Simulation summary

formula & system & functional & remark & proportion of the band due to the named motion [%] \\
\hline
α-cristobalite SiO2(101) with 4.9 single silanols per nm² & band of the symmetric Si-N stretch of N bonded to two C and Si (one mode per cell) at the reacting site after the step O-H* + SiMe2(NMe2)2 → O-SiMe(NMe2)2* + CH4, 1.6 nm² cell & r2SCAN+rVV10 & the product may have lower forms; less sure, as it couples to atoms that were held & 29 \\
clean Si(111)-2×2 with adatoms & band of the wag of SiH2 bonded to two Si (one mode per cell) at the reacting site after the step Si2H6(g) → Si2H5* + H* (at an adatom and the nearest rest atom (bare Si and bare Si)), 1.5 nm² cell & r2SCAN+rVV10 & the product may have lower forms & 72 \\
bare AlN(10-10) & band of the antisymmetric deformation of CH3 bonded to N (mixed with the umbrella of CH3 bonded to N; the lower in wavenumber of 2 such; 2 modes per cell) at the reacting site after the step SiMe3(NMe2) → SiMe3* + NMe2*, 0.9 nm² cell & r2SCAN+rVV10 & the product may have lower forms & 58 \\
β-Si3N4(0001) with 6.0 NH2 and 6.0 NH per nm² & band of the symmetric Mo-Cl stretch of Cl bonded to Mo (one mode per cell) at the reacting site after the step N-H* + MoCl5 → N-MoCl4* + HCl, 1.5 nm² cell & r2SCAN+rVV10 & the product may have lower forms; less sure, as it couples to atoms that were held & 75 \\
fluorinated rutile GeO2(110), with 5.6 terminal F and 5.6 bridging F per nm² & band of the skeletal bend at Ge bonded to two F and four O (mixed with the symmetric Ge-F stretch of F bonded to two Ge; 3 modes per cell), 1.1 nm² cell & r2SCAN+rVV10 & - & 58 \\
uncovered (0001) face of ruthenium & band of the bend of CH bonded to two C and Ru (mixed with the bend of NH bonded to C and Ru; C-C stretch of CH bonded to two C and Ru; the 4th highest in wavenumber of 7 such; 3 modes per cell) at the reacting site after the step aniline → NHPh* + H* (aniline dissociates at a bond to H), 1.0 nm² cell & r2SCAN+rVV10 & the product may have lower forms & 62 \\
OH-covered monoclinic HfO2(-111) (2.3 terminal OH nm⁻², 2.3 bridging OH nm⁻², 2.3 H2O nm⁻²) & band of the wag of OH2 bonded to Hf (mixed with the rock of OH2 bonded to Hf; bend of OH bonded to two Hf; the lower in wavenumber of 2 such; one mode per cell), 1.3 nm² cell & r2SCAN+rVV10 & - & 30 \\
otherwise H-covered Ge(110) & band of the bend of SiH bonded to Ge (one mode per cell) at the reacting site after the step SiH3* → SiH* + H2(g) (at two bonded surface atoms (Ge-SiH3 and Ge-H)), 1.4 nm² cell & r2SCAN+rVV10 & the product may have lower forms & 69 \\
bare Co(0001) & band of the rock of CH2 bonded to C and S (mixed with the rock of CH3 bonded to C; one mode per cell) at the reacting site after the step EtSH → SEt* + H* (EtSH dissociates at a bond to H), 0.8 nm² cell & r2SCAN+rVV10 & the product may have lower forms & 68 \\
hydroxylated (111) facet of bixbyite-structured In2O3 with 3.4 bridged OH groups/nm² & band of the rock of CH3 bonded to Si (mixed with the antisymmetric Si-C stretch of CH3 bonded to Si; the 2nd highest in wavenumber of 3 such; 2 modes per cell) at the reacting site after the step O-H* + SiMe3(NMe2) → O-SiMe3* + HNMe2, 1.8 nm² cell & r2SCAN+rVV10 & noisy force constants; the product may have lower forms & 65 \\
uncovered (111) face of copper & band of the skeletal bend at CH bonded to two C (mixed with the bend of CH bonded to two C and Cu; C-C stretch of CH bonded to two C; the 2nd highest in wavenumber of 5 such; one mode per cell) at the reacting site after the step aniline → NHPh* + H* (aniline dissociates at a bond to H), 0.9 nm² cell & r2SCAN+rVV10 & the product may have lower forms & 22 \\
clean Si0.75Ge0.25(001)-2×1 & band of the scissor of SiH2 bonded to two Si (mixed with the scissor of SiH2 bonded to Si; one mode per cell) at the reacting site after the step Si2H6(g) → Si2H5* + H* (at the two atoms of one dimer (bare Si and bare Si)), 2.4 nm² cell & r2SCAN+rVV10 & the product may have lower forms & 76 \\
hydroxylated (0001) surface of α-Al2O3 at a bridging OH coverage of 15.3 nm⁻² & band of the Al-O stretch of OH bonded to two Al (mixed with the motion of the slab's own bonds; 3 modes per cell) at the reacting site after the step O-H* + HfCl4 → O-HfCl3* + HCl, 1.4 nm² cell & r2SCAN+rVV10 & the product may have lower forms; less sure, as it couples to atoms that were held & 52 \\
OH/H2O-terminated GaN(0001) (3:1 ratio, all surface Ga atoms capped) & band of the wag of OH2 bonded to Ga (mixed with the bend of OH bonded to Ga; the lower in wavenumber of 2 such; one mode per cell), 1.0 nm² cell & r2SCAN+rVV10 & the slab has an unscreened polarization field & 61 \\